Calculated properties

When CdZr$_{3}$Rh$_{2}$ (Fmmm, No. 69) (lattice parameters set to Rh$_{2}$CdIn$_{3}$ values) is calculated with r²SCAN (remark: without LO-TO splitting), the highest Γ-point phonon frequency is 241 cm⁻¹. When InLuSe$_{2}$ (R3m, No. 160) (under biaxial strain of -0.5% in the (0001) plane) is calculated with r²SCAN (remark: without LO-TO splitting), the highest Γ-point phonon frequency is 169 cm⁻¹. When In5N4P (R3m) (-0.75% uniaxial strain along [0001]) is calculated with PET-OMat-S (machine-learned potential) (remark: without LO-TO splitting), the highest Γ-point phonon frequency is 538 cm⁻¹. When Cd$_{3}$SbClI$_{2}$ (Pm, No. 6) is calculated with GGA-PBEsol (remark: without LO-TO splitting), the highest Γ-point phonon frequency is 199 cm⁻¹. We ran r²SCAN on Ca2InGaN2 (P4mm) (remark: without LO-TO splitting) and found that its highest Γ-point phonon frequency is 709 cm⁻¹. We ran SevenNet-0 (machine-learned potential) on Zn$_{4}$HgTe$_{5}$ (I$\bar{4}$m2, No. 119) (pressurized to 8 GPa) (remark: without LO-TO splitting) and found that its highest Γ-point phonon frequency is 205 cm⁻¹. When CoY (Cmcm, No. 63) (lattice parameters set to YGe values) is calculated with SevenNet-l3i5 (machine-learned potential) (remark: without LO-TO splitting), the highest Γ-point phonon frequency is 196 cm⁻¹. We ran PET-MAD-S 1.6 (machine-learned potential) on AgCu2SbTe4 (I-42m) (remark: without LO-TO splitting) and found that its highest Γ-point phonon frequency is 176 cm⁻¹.